At the DFT (r2SCAN) level, a (100)-oriented Ta$_6$VFe surface in I4/mmm (d$_{slab}$ = 4.5 Å) shows a γ$_{surf}$ of 2.63 J/m².

According to MACE-MPA-0 (machine-learned potential), a (010)-oriented Ba$_3$IrO$_6$ surface in C2/m (d$_{slab}$ = 6.0 Å) (remark: not the ground state) has a γ$_{surf}$ of 0.50 J/m².

According to DFT (r2SCAN), a (001)-oriented HfAg surface in P4/nmm (d$_{slab}$ = 19.6 Å) has a γ$_{surf}$ of 2.89 J/m².

At the optPBE-vdW level, a (001)-oriented RbMnO$_4$ surface in Pnma (d$_{slab}$ = 11.4 Å) (remark: doubtful: it includes the strain energy of another functional's geometry) shows a γ$_{surf}$ of 0.24 J/m².